First-principles data

## Sn₂PtSSe₅ in Cm, #8, two-dimensional structure, thickness of 2 layers
PBE+D3(BJ) results
remark: doubtful
average electron effective mass: 0.73 m0

## CaMgTe₂ in P3m1, #156
AM05 results
average electron effective mass: 0.22 m0

## Cu₂WS₂Se₂ in Cmm2, #35, two-dimensional structure, thickness of 2 layers
PBE+D3(BJ) results
average electron effective mass: 1.33 m0

## ZrNCl (zirconium nitride chloride) in R3̄m, #166
DFT (LDA) results
average electron effective mass: 0.86 m0